Simulation summary

[PBEsol at r2SCAN's lattice] beta-trisilicon tetranitride, phosphorus–phosphorus defect pair (PSi–PSi), charge 0, Cs symmetry, local vibrational mode: the highest of 4, mainly a stretch of N-P: harmonic frequency = 1235 1/cm
[LDA on r2SCAN+rVV10 geometries] 180° DW on (112̄0) in wurtzite-type MgSe, armchair inversion domain boundary (remark: not checked against measurements): domain-wall energy = 95.3 mJ/m², Peierls barrier of the domain wall per unit area = 92.8 mJ/m²
[transition-state theory on r2SCAN+rVV10] otherwise H-covered Si(001)-2×1, reaction SiH3CH3(g) → SiH3* + CH3* (dissociative adsorption) at neighbouring atoms of two dimers in one row (bare Si and bare Si), 2.36 nm² cell (remark: this method missed its lab check on barriers): log₁₀ of the rate of crossing the barrier from the gas, per free site, in s⁻¹, at p = 1 Torr and T = 400 °C = -4.0, log₁₀ of the rate of crossing the barrier from the gas, per free site, in s⁻¹, at p = 1 Torr and T = 600 °C = -2.7, log₁₀ of the rate of crossing the barrier from the gas, per free site, in s⁻¹, at p = 1 Torr and T = 800 °C = -1.8, log₁₀ of the rate of crossing the barrier from the gas, per free site, in s⁻¹, at p = 1 Torr and T = 1000 °C = -1.2, log10(k/s⁻¹) from the adsorbed state at 400 °C = 4.4, log10(k/s⁻¹) from the adsorbed state at 600 °C = 6.1
[LDA on r2SCAN geometries] Ru (elemental ruthenium) (space group Fm3̄m), intrinsic SF on (111), ε_∥ = −2% (biaxial, in-plane, tension positive) (remark: not checked against measurements): fault energy per unit area = -443 mJ/m²